Within DFT (LDA), Mn at the Cd position in As2 Cd1 (I4₁22, no. 98) (1 in every 16 substituted) (remark: doubtful: it includes the strain energy of another functional's geometry) is found to have a ΔE_sub of 1.4 eV. the (010) Ba3 Bi4 Sc2 surface (C2/m, no. 12) (9.9 Å thick layer) was studied in DFT-HSE06, where its computed E_g (direct) equals 0.840 eV.